First-principles data

* reaction Ru(EtCp)2* → Ru(cyclo[C(CH2CH2)CHCHCHCH])(EtCp)* + H* on Al/Ru-terminated RuAl(110): r2SCAN+rVV10//rev-vdW-DF2 (remark: the same calculation in rev-vdW-DF2 missed its lab check; the slab's lower magnetic state isn't used) activation energy (E_a) relative to the adsorbed reactant state 0.69 eV, E_a,app (from the gas-phase reactant) -0.82 eV